## the first transition state in the aqueous cleavage of the Ge-Si bond of GeH(SiH3)2-SiH3 (a cluster model of SiGe) by F⁻ with NH4⁺, 3 further explicit waters, etchant at 1 mol/L, its parts already together, direct path with no adduct; at this point: Ge-F forms, Ge-O forms and Ge-Si breaks
ωB97M-V/SMD//B3LYP-D4 results
intrinsic atomic orbital partial charge on the central germanium atom: 0.50 e
leaving Si atom charge (IAO): -0.27 e

## third transition state in the aqueous cleavage of the Ge-Ge bond of Ge(GeH3)(OH)2-GeH3 (a cluster model of germanium) by HF, 4 further explicit waters, etchant at 1 mol/L, associative path; at this point: H transfer
ωB97M-V/SMD//B3LYP-D4 results
intrinsic atomic orbital partial charge on the central germanium atom: 1.39 e
leaving Ge atom charge (IAO): -0.18 e

## third transition state in the aqueous cleavage of the Ge-Ge bond of GeH2(GeH3)-GeH3 (a cluster model of germanium) by OH⁻, no further explicit waters, etchant at 1 mol/L, associative path; at this point: H transfer
ωB97M-V/SMD//B3LYP-D4 results
intrinsic atomic orbital partial charge on the central germanium atom: 0.69 e
leaving Ge atom charge (IAO): 0.01 e

## second intermediate in the aqueous cleavage of the Ge-Ge bond of Ge(OGeH3)2(GeH3)-GeH3 (a cluster model of germanium under its native oxide) by HF2⁻, 3 further explicit waters, etchant at 1 mol/L, direct path with no adduct; at this point: with the bond broken and a new group on the center
ωB97M-V/SMD//B3LYP-D4 results
intrinsic atomic orbital partial charge on the central germanium atom: 1.37 e
leaving Ge atom charge (IAO): -0.34 e

## the intermediate in the aqueous cleavage of the Ge-Ge bond of Ge(GeH3)(OH)2-GeH3 (a cluster model of germanium) by HF2⁻, 2 further explicit waters, etchant at 1 mol/L, direct path with no adduct; at this point: with the bond broken and a new group on the center
ωB97M-V/SMD//B3LYP-D4 results
intrinsic atomic orbital partial charge on the central germanium atom: 1.40 e
leaving Ge atom charge (IAO): -0.38 e
Wiberg bond order (WBO) of the new germanium–fluorine bond: 0.60